polar orthorhombic hafnium oxide in Pca2_1, complex formed by Al on the Hf site and Sr on the Hf site
functional: HSE06
remark: the host may rearrange around Al_Hf–Sr_Hf(-1)
M_tot (q = -1): 0 μ_B

gallium nitride (GaN), complex formed by O on the N site and Si on the Ga site
functional: HSE06
M_tot (q = +2): 0 μ_B
M_tot (q = 0): 0 μ_B

alpha-quartz silica, complex formed by C on the O site and an interstitial Cu atom
functional: HSE06
remark: another spin is within 0.1 eV
M_tot (q = +1): 2 μ_B

monoclinic ZrO2 in P21/c, Mg on Zr's site next to Nb on Zr's site
functional: HSE06
remark: the host may rearrange around Mg_Zr–Nb_Zr(+2)
M_tot (q = +2): 1 μ_B